Computed values

According to rev-vdW-DF2, H2O* → OH* + H* on Rh(111) precovered with 7.9 O/nm² (1.01 nm² cell) (remark: this method missed its lab check on clean surfaces' barriers; the barrier may be too high, as the path starts above the reactants' lowest state; the layer rearranges into a higher form than its reference, and a lower one may exist; the search may have missed a lower arrangement of the layer) has an energy of the transition state relative to the gas-phase reactant of 1.60 eV and an energy of the transition state less that on the clean surface, both relative to the gas of 1.19 eV.